r2SCAN predicts that AgMg2InS4 in Cm has a one-dimensional rms displacement of Ag atoms at 298 K of 0.193 Å, a one-dimensional rms displacement of Mg atoms at 298 K of 0.127 Å, a one-dimensional rms displacement of In atoms at 298 K of 0.124 Å and a one-dimensional rms displacement of S atoms at 298 K of 0.126 Å.
r2SCAN gives BaCuMgF7 in P21/c a one-dimensional rms displacement of Ba atoms at 298 K of 0.093 Å, a one-dimensional rms displacement of Cu atoms at 298 K of 0.076 Å, a one-dimensional rms displacement of Mg atoms at 298 K of 0.085 Å and a one-dimensional rms displacement of F atoms at 298 K of 0.104 Å.
r2SCAN predicts that Y2ZnRhO6 in P21/c has a one-dimensional rms displacement of Y atoms at 298 K of 0.072 Å, a one-dimensional rms displacement of Zn atoms at 298 K of 0.074 Å, a one-dimensional rms displacement of Rh atoms at 298 K of 0.055 Å and a one-dimensional rms displacement of O atoms at 298 K of 0.080 Å.
r2SCAN gives Pd8In2Se in P4/mmm a one-dimensional rms displacement of Pd atoms at 298 K of 0.084 Å, a one-dimensional rms displacement of In atoms at 298 K of 0.081 Å and a one-dimensional rms displacement of Se atoms at 298 K of 0.080 Å.
r2SCAN+rVV10 predicts that MgS2O6F2 in P-3 has a one-dimensional rms displacement of Mg atoms at 298 K of 0.116 Å, a one-dimensional rms displacement of S atoms at 298 K of 0.112 Å, a one-dimensional rms displacement of O atoms at 298 K of 0.137 Å and a one-dimensional rms displacement of F atoms at 298 K of 0.152 Å.
r2SCAN gives BaZn2Al2 in I4/mmm a one-dimensional rms displacement of Ba atoms at 298 K of 0.092 Å, a one-dimensional rms displacement of Zn atoms at 298 K of 0.110 Å and a one-dimensional rms displacement of Al atoms at 298 K of 0.108 Å.
r2SCAN gives Li2ZnGeO4 in Pc a one-dimensional rms displacement of Li atoms at 298 K of 0.104 Å, a one-dimensional rms displacement of Zn atoms at 298 K of 0.085 Å, a one-dimensional rms displacement of Ge atoms at 298 K of 0.071 Å and a one-dimensional rms displacement of O atoms at 298 K of 0.085 Å.
r2SCAN predicts that CaCu5-type SrCu5 has a one-dimensional rms displacement of Sr atoms at 298 K of 0.098 Å and a one-dimensional rms displacement of Cu atoms at 298 K of 0.095 Å.
r2SCAN predicts that CaMg2As2 in P-3m1 has a one-dimensional rms displacement of Ca atoms at 298 K of 0.099 Å, a one-dimensional rms displacement of Mg atoms at 298 K of 0.096 Å and a one-dimensional rms displacement of As atoms at 298 K of 0.085 Å.
r2SCAN predicts that SrSO3 in P21/m has a one-dimensional rms displacement of Sr atoms at 298 K of 0.090 Å, a one-dimensional rms displacement of S atoms at 298 K of 0.083 Å and a one-dimensional rms displacement of O atoms at 298 K of 0.106 Å.
r2SCAN predicts that C15 ZrFe2 has a one-dimensional rms displacement of Zr atoms at 298 K of 0.068 Å and a one-dimensional rms displacement of Fe atoms at 298 K of 0.065 Å.
r2SCAN+rVV10 predicts that ZnSnSbP in I212121 has a one-dimensional rms displacement of Zn atoms at 298 K of 0.114 Å, a one-dimensional rms displacement of Sn atoms at 298 K of 0.101 Å, a one-dimensional rms displacement of Sb atoms at 298 K of 0.101 Å and a one-dimensional rms displacement of P atoms at 298 K of 0.098 Å.
r2SCAN gives ThCr2Si2-type SrCo2Si2 in I4/mmm a one-dimensional rms displacement of Sr atoms at 298 K of 0.080 Å, a one-dimensional rms displacement of Co atoms at 298 K of 0.071 Å and a one-dimensional rms displacement of Si atoms at 298 K of 0.080 Å.
r2SCAN+rVV10 predicts that SrMg5Bi4 in P-3m1 has a one-dimensional rms displacement of Sr atoms at 298 K of 0.116 Å, a one-dimensional rms displacement of Mg atoms at 298 K of 0.136 Å and a one-dimensional rms displacement of Bi atoms at 298 K of 0.115 Å.
r2SCAN gives Ba2CaCuGa2F14 in C2/c a one-dimensional rms displacement of Ba atoms at 298 K of 0.098 Å, a one-dimensional rms displacement of Ca atoms at 298 K of 0.089 Å, a one-dimensional rms displacement of Cu atoms at 298 K of 0.090 Å, a one-dimensional rms displacement of Ga atoms at 298 K of 0.082 Å and a one-dimensional rms displacement of F atoms at 298 K of 0.116 Å.
r2SCAN+rVV10 predicts that Ga2TeSeS in Cc has a one-dimensional rms displacement of Ga atoms at 298 K of 0.111 Å, a one-dimensional rms displacement of Te atoms at 298 K of 0.106 Å, a one-dimensional rms displacement of Se atoms at 298 K of 0.107 Å and a one-dimensional rms displacement of S atoms at 298 K of 0.133 Å.
r2SCAN+rVV10 predicts that ordered Sr0.625Ca0.375Te in R-3m has a one-dimensional rms displacement of Sr atoms at 298 K of 0.107 Å, a one-dimensional rms displacement of Ca atoms at 298 K of 0.113 Å and a one-dimensional rms displacement of Te atoms at 298 K of 0.103 Å.
r2SCAN predicts that NaBa3PaO6 in R-3c has a one-dimensional rms displacement of Na atoms at 298 K of 0.132 Å, a one-dimensional rms displacement of Ba atoms at 298 K of 0.091 Å, a one-dimensional rms displacement of Pa atoms at 298 K of 0.069 Å and a one-dimensional rms displacement of O atoms at 298 K of 0.115 Å.
r2SCAN gives SrPdO3 in Cmcm a one-dimensional rms displacement of Sr atoms at 298 K of 0.070 Å, a one-dimensional rms displacement of Pd atoms at 298 K of 0.053 Å and a one-dimensional rms displacement of O atoms at 298 K of 0.072 Å.
r2SCAN gives Cu3Nb2O8 in P-1 a one-dimensional rms displacement of Cu atoms at 298 K of 0.082 Å, a one-dimensional rms displacement of Nb atoms at 298 K of 0.066 Å and a one-dimensional rms displacement of O atoms at 298 K of 0.085 Å.
r2SCAN+U gives PbCrO(BO3) in Pnma a one-dimensional rms displacement of Pb atoms at 298 K of 0.084 Å, a one-dimensional rms displacement of Cr atoms at 298 K of 0.064 Å, a one-dimensional rms displacement of B atoms at 298 K of 0.074 Å and a one-dimensional rms displacement of O atoms at 298 K of 0.084 Å.
r2SCAN+rVV10 gives Sn5Se6 in C2/m a one-dimensional rms displacement of Sn atoms at 298 K of 0.132 Å and a one-dimensional rms displacement of Se atoms at 298 K of 0.132 Å.
r2SCAN predicts that BaTi6O13 in P-1 has a one-dimensional rms displacement of Ba atoms at 298 K of 0.095 Å, a one-dimensional rms displacement of Ti atoms at 298 K of 0.072 Å and a one-dimensional rms displacement of O atoms at 298 K of 0.076 Å.
r2SCAN predicts that ScV2Ga4 in I4/mmm has a one-dimensional rms displacement of Sc atoms at 298 K of 0.085 Å, a one-dimensional rms displacement of V atoms at 298 K of 0.064 Å and a one-dimensional rms displacement of Ga atoms at 298 K of 0.078 Å.
r2SCAN predicts that CaVTeO6 in P-31c has a one-dimensional rms displacement of Ca atoms at 298 K of 0.091 Å, a one-dimensional rms displacement of V atoms at 298 K of 0.082 Å, a one-dimensional rms displacement of Te atoms at 298 K of 0.076 Å and a one-dimensional rms displacement of O atoms at 298 K of 0.091 Å.
r2SCAN predicts that B11 TiCu has a one-dimensional rms displacement of Ti atoms at 298 K of 0.070 Å and a one-dimensional rms displacement of Cu atoms at 298 K of 0.086 Å.
r2SCAN gives CaRu2O6 in P-31m a one-dimensional rms displacement of Ca atoms at 298 K of 0.087 Å, a one-dimensional rms displacement of Ru atoms at 298 K of 0.068 Å and a one-dimensional rms displacement of O atoms at 298 K of 0.087 Å.
r2SCAN+rVV10 predicts that stibioclaudetite (SbAsO3) has a one-dimensional rms displacement of Sb atoms at 298 K of 0.107 Å, a one-dimensional rms displacement of As atoms at 298 K of 0.105 Å and a one-dimensional rms displacement of O atoms at 298 K of 0.129 Å.
r2SCAN predicts that BaV2SiO8 in P-3 has a one-dimensional rms displacement of Ba atoms at 298 K of 0.105 Å, a one-dimensional rms displacement of V atoms at 298 K of 0.071 Å, a one-dimensional rms displacement of Si atoms at 298 K of 0.072 Å and a one-dimensional rms displacement of O atoms at 298 K of 0.101 Å.
r2SCAN+U predicts that MnCrO4 in Cmcm has a one-dimensional rms displacement of Mn atoms at 298 K of 0.087 Å, a one-dimensional rms displacement of Cr atoms at 298 K of 0.077 Å and a one-dimensional rms displacement of O atoms at 298 K of 0.101 Å.
r2SCAN predicts that TiGe2O6 in C2/c has a one-dimensional rms displacement of Ti atoms at 298 K of 0.072 Å, a one-dimensional rms displacement of Ge atoms at 298 K of 0.078 Å and a one-dimensional rms displacement of O atoms at 298 K of 0.107 Å.
r2SCAN+rVV10 gives In2TeS4 in I4/m a one-dimensional rms displacement of In atoms at 298 K of 0.129 Å, a one-dimensional rms displacement of Te atoms at 298 K of 0.118 Å and a one-dimensional rms displacement of S atoms at 298 K of 0.120 Å.